Computed values

2H-silicon carbide (P6<sub>3</sub>mc) (+2.4% biaxial strain in the (11-20) plane) was studied in WC, where its strain energy equals 19.91 meV per atom and its ⟨σ<sub>∥</sub>⟩ (tension positive) equals 12.14 GPa. Within PBEsol, Nb<sub>2</sub>Ta (C2/m) (+1.5% uniaxial strain along [100]) (remark: doubtful: it relaxed to a cell whose proportions differ from the given one's by over 8%) is found to have a DOS within ~0.2 eV of E<sub>F</sub> of 1.423 states/eV per atom, an average electron speed at the Fermi level of 4.669 10⁵ m/s, a strain energy of 1.654 meV per atom and an applied uniaxial stress (σ > 0 for tension) of 1.836 GPa. CoNiHg2 (P4/mmm) was studied in HSE06 (remark: not the ground state), where its magnetization M equals 0.61 Bohr magnetons per atom. tetragonal barium tungstate was studied in HSE06, where its calculated band-gap energy equals 6.34 eV.